Computed values

amorphous InGaZnO4 of low density (5.24 g/cm³), O atom (bonded to 2 In and 1 Ga; 3.48 Å from the defect) at interstitial H (charge -1; as a hydroxyl; nearest metals Ga at 2.5 Å, In at 2.6 Å, In at 2.9 Å, Ga at 2.9 Å and In at 3.0 Å); HSE06 on r²SCAN geometries (remark: such values missed their lab check; a learned potential made the glass; metals trap two of the electrons, and in HSE06 such forms are almost never as stable as charge +1; includes a lasting rearrangement of the glass); ¹⁷O C_Q 5.78 MHz
single N2 molecule in an interstitial position in amorphous 3:1 In-Ga oxide, site beside a cavity, molecular N2 when q = 0, metal-bonded through only one N, N–In bond length 2.40 Å, n-type limit with E_F at the CBM, vs. N2 gas; HSE06 (relaxed in HSE06) (remark: a learned potential made the glass; not checked against measurements; without dispersion; one site in one model; includes a lasting rearrangement of the glass); defect formation energy E^f[X^q] for q = 0 1.85 eV
the gas-phase dissociative electron attachment e⁻ + MoH2F3 → MoHF3 + H⁻; r²SCAN-D4//ωB97X-D3(BJ) (remark: not checked against measurements); thermodynamic threshold (T = 0 K) 1.12 eV
oxygen vacancy in TaN(001)/a-SiO2/TaN(001) stack with 4.0 extra O atoms per nm², distance to the outermost electrode plane 9.9 Å, interface 2, in am-SiO2, coordination 2 Si, sheet density 8.0×10¹³ cm⁻²; HSE06 hybrid DFT (remark: one site in one model); charge state of the defect when the electrode sets the Fermi level 0.00 e; number of electrons donated to the metal gate by the defect, Bader partitioning 0.02; shortest Si···Si distance across the vacancy site 2.44 angstrom
amorphous LaAlO3, reaction La-O + H2O → La-OH + H-O of one molecule with one La-O bond, at one 2.5 Å bond picked as typical, with the attacked La bonded to 8 O, and the leaving O to 1 Al and 3 La at angles of 92°, 98° and 104° to the bond; transition-state theory on r²SCAN+rVV10 (remark: not checked against measurements; a learned potential made the glass; other bonds change too; includes the molecule's move from another atom, where it may react more easily; rough, as the saddle's unstable mode wasn't resolved; the attacked bond doesn't fully break; a higher saddle may lie on the way; no tunnelling or back reaction); log10(A/s⁻¹) at 25 °C (ZPE term included in A) 13.4; log10(A/s⁻¹) at 400 °C (ZPE term included in A) 13.0; log10(A/s⁻¹) at 900 °C (ZPE term included in A) 12.9
P substituting for Ti at the coherent interface of C54 TiSi2(001) with O-terminated α-quartz SiO2(0001), one solute atom per 0.59 nm², matched at 1:1 surface cells, rotated by 0.1°, SiO2 strained by -2.9% and -3.4%, with a the shortest axis and c the longest; DFT (PBEsol) (remark: the same calculation in r2SCAN missed its lab check; an idealized interface, with no sites tried inside the SiO2; the conductor would break within itself first; the fracture surfaces are metastable; the bare oxygen-rich face may have a lower form); solute-induced change in the work of separation per solute atom in the Rice-Wang model, solute on the TiSi2 side after fracture (negative = embrittling) -3.38 eV
amorphous In-Ga-Zn oxide (In:Ga:Zn = 3:2:1), H atom (of a hydroxyl; nearest O at 0.985 and 1.79 Å; its O has In at 2.09 Å (which has 5 O), In at 2.19 Å (6 O)) at interstitial H (charge +1; as a hydroxyl; nearest metals In at 2.5 Å, In at 2.7 Å, In at 2.7 Å, In at 2.9 Å and Ga at 2.9 Å); r2SCAN meta-GGA (remark: such values missed their lab check, which had only other elements; a learned potential made the glass); ²H quadrupolar coupling constant (C_Q) 0.234 MHz; asymmetry parameter η of the electric field gradient tensor 0.05
H-covered Si(001)-2×1 with unrebonded SB steps, reaction PH3(g) + H* → PH2* + H2(g) (exchange with a surface group; the two bonds swap partners) at a surface Si atom at a step's edge, periodic surface cell, 4.73 nm²; transition-state theory on RPBE//r²SCAN+rVV10 (remark: not checked against measurements); log10 of the reaction rate per free site in s⁻¹ from the gas at 1 Torr and 400 °C -16.2; log10 of the reaction rate per free site in s⁻¹ from the gas at 1 Torr and 600 °C -11.8; log10 of the reaction rate per free site in s⁻¹ from the gas at 1 Torr and 800 °C -9.0; log10 of the reaction rate per free site in s⁻¹ from the gas at 1 Torr and 1000 °C -7.1
cubic indium(III) arsenide (F-43m, No. 216), selenium replacing arsenic at the intrinsic stacking fault on the (111) plane, charge state +1; PBEsol on rescaled r²SCAN geometries (VASP) (remark: not checked against measurements; uncertain by about 0.005 eV from the potential step across the fault); dopant segregation energy at the site closest to the fault plane, taken from the side of the polar fault with the lower dopant energy, negative values meaning segregation is favored 0.000 eV; dopant segregation energy at the most favorable site near the fault, taken from the side of the polar fault with the lower dopant energy, negative values meaning segregation is favored -0.007 eV
cubic tantalum metal (Im-3m, No. 229), under (112)[11-1] shear, all other stress components relaxed; r2SCAN meta-GGA; smallest tantalum–tantalum separation at maximum stress between atoms that were neighbours at zero strain 2.84 angstrom; longest Ta–Ta bond length at peak stress (bonds as defined in the unstrained crystal) 3.39 angstrom
ZrO2:(Nb,N) in the polar Pca2₁ phase, 12.5% cation-site Nb and 6.25% anion-site N, zero pressure, single Zr28Nb4O60N4 SQS realization, uniform (no nucleation or domain walls) switching via Pbcm with through-plane O displacement past the cations; r2SCAN meta-GGA (remark: not checked against measurements); ferroelectric switching barrier 122.8 meV per formula unit; energy difference between the reversed and initial states at fixed dopant positions 6.9 meV per formula unit; P_s along c (ΔP/2) 67.6 μC/cm2
neutral Sn atom interacting with a neutral I atom in vacuum, lowest-energy state found, with respect to the isolated atoms; scalar-relativistic PBE0 (remark: not checked against measurements); V(r = 1.4 Å) 58.91 eV; V(r = 1.5 Å) 39.88 eV; V(r = 1.6 Å) 26.72 eV; V(r = 1.8 Å) 10.93 eV; V(r = 2 Å) 3.061 eV; V(r = 2.2 Å) -0.735 eV
β-gallium(III) oxide, H_i-Si_Ga pair, charge 0, at a 4-fold site of Ga, C1 symmetry, atom: the defect's H, with 1 Si and 1 Ga as neighbours; r2SCAN meta-GGA; largest eigenvalue of the on-site force-constant matrix (all other atoms held fixed) 13.4 eV/Å²; self-force constant along the middle principal axis with the rest of the lattice frozen 9.61 eV/Å²; minimum principal value of the onsite force-constant tensor Φ_ii (all other atoms clamped) 5.06 eV/Å²; H − D isotopic difference in harmonic zero-point vibrational energy (ZPVE) 84 meV
cubic aluminum (Fm-3m, No. 225), (3 1 0) surface plane, 15.8 Å thick slab, relaxed (1×1) surface, cleaved between atomic layers 0.63 Å apart, Al atom 2.44 Å below the topmost atom; r2SCAN meta-GGA; outward relaxation relative to the bulk-terminated position -0.04 angstrom; in-plane shift Δr_∥ from the bulk lattice site 0.03 angstrom; QTAIM atomic charge -0.05 e; nearest-neighbour Al-Al distance 2.736 angstrom
bare RuAl(110), surface Ru atom (bonded to H, 6 Al and 4 Ru; level with the adsorbate-free surface's top heavy atom) beside intact adsorbed AlEt3, coverage 1.00 per nm²; r²SCAN+rVV10; bonded Ru–H distance 2.02 angstrom; shortest Ru–Al bond length 2.55 angstrom; largest bonded Ru–Al distance 2.61 angstrom; minimum bond distance r_min(Ru–Ru) 2.96 angstrom; Ru-Ru bond length (max) 3.04 angstrom
SiCl2N(CH3)2(a) → SiClN(CH3)2(a) + Cl(a) on the Si-terminated (112) face of the tetragonal polymorph of WSi2; harmonic transition-state theory on r²SCAN+rVV10//rev-vdW-DF2 (remark: the same calculation in rev-vdW-DF2 missed its lab check on barriers); log10 k_fwd (s⁻¹) at 200 °C 10.1; log10 k_fwd (s⁻¹) at 300 °C 10.5; log10 k_fwd (s⁻¹) at 400 °C 10.9; base-10 logarithm of the per-site reverse rate constant in s⁻¹ at 300 °C and unit coverages 9.1
a-In–Ga–Zn–O with cation ratio In:Ga:Zn = 2:1:2, O atom (bonded to 3 In and 1 Zn; 3.43 Å from the defect) at interstitial H (charge -1; as H on metal; nearest metals In at 1.9 Å, In at 2.0 Å, Zn at 3.1 Å, Zn at 3.3 Å and Zn at 3.5 Å); r2SCAN meta-GGA (remark: not checked against measurements; a learned potential made the glass; usually not the lowest form at this charge; includes a lasting rearrangement of the glass; without the cell's charged background, about 0.2 eV higher per unit of positive charge; with the core hole its sign may differ); initial-state ΔBE(O 1s) vs. the O mean in the defect-free film 0.27 eV; O 1s binding energy shift in the initial-state approximation, relative to the same atom without the defect 0.03 eV
tetragonal LuNi4P2 (P4_2/mnm, No. 136), r2SCAN-relaxed structure; r²SCAN+SOC + Boltzmann transport with a constant mean free path (remark: the same calculation in r2SCAN missed its lab check); 1/(e·abs(mean R_H)) at 295 K 2.21 ×10²² cm⁻³; Hall mobility at 295 K divided by the mean free path in nm 1.62 cm²/Vs
theta-aluminum oxide, point defect V_Al, charge -2, spin 1/2, on the Al site with 4 O at a mean 1.77 Å, about Cs symmetry, nucleus: Al with 6 O at 1.85 to 2.02 Å, 1.9 Å from the atom with the most spin, mean of 2 alike; PBEsol on HSE06 geometries (remark: the isotropic part lacks core polarization); isotropic ²⁷Al HFCC -22.6 MHz; b(²⁷Al) = (A_∥ − A_iso)/2 0.95 MHz
the aqueous cleavage of the Si-C bond of Si(OH)3-CH2SiH3 (a cluster model of SiC or SiCO) by two HF, 3 further explicit waters, etchant at 1 mol/L, its parts already together, a second alternative to the lowest path found, direct path with no adduct; LC-ωPBE-D3(BJ)/SMD//B3LYP-D4 (remark: this method missed its lab check); effective activation Gibbs energy at 25 °C (maximum rise above the lowest preceding minimum, reactants included) 165.3 kJ mol⁻¹
an isolated pair of neutral He and Co atoms, lowest electronic state found, classical scattering by the repulsive part of the potential, Co striking He at rest, by laboratory energy; scalar-relativistic r²SCAN (remark: not checked against measurements); elastic stopping cross section at 1572 eV 210 eV Å²; elastic stopping cross section at 4717 eV 309 eV Å²; elastic stopping cross section at 15724 eV 415 eV Å²; elastic stopping cross section at 47171 eV 437 eV Å²
α-AlF3(01-12) at its fivefold-coordinated site, ligand transfer F* + GeCl4 → Cl* + GeFCl3, which hands Cl to a top Al atom (originally bonded to 5 F), 1.92 nm^2 surface supercell; ωB97M-V//r²SCAN+rVV10 (remark: r2SCAN+rVV10 missed its lab check on barriers; a lower path may exist; the ligand ends on another atom); max_(i<j) (E_j − E_i) along the reaction path, including desorption 1.12 eV
gas-phase reaction PMe2Br → PMe2 + Br; a collision-limit estimate on CCSD(T)//PBE0-D3(BJ) (remark: not checked against measurements); upper-limit estimate of log10(k_∞ / s⁻¹) at T = 200 °C -15.3; upper-limit estimate of log10(k_∞ / s⁻¹) at T = 300 °C -9.7; upper-limit estimate of log10(k_∞ / s⁻¹) at T = 400 °C -5.8
formation of [Ta(H3SiO4)2(OH)3(H2O)] and H2O from [Ta(H3SiO4)(OH)4(H2O)] and H4SiO4 in aqueous solution, ligand, in any protonation state: silicate; r²SCAN-D4/SMD//B3LYP-D4 with no outer waters (remark: not checked against measurements, and ωB97M-V/SMD's mean absolute error on binding constants is 8.1 log units); common logarithm of the reaction equilibrium constant at 25 °C 2.2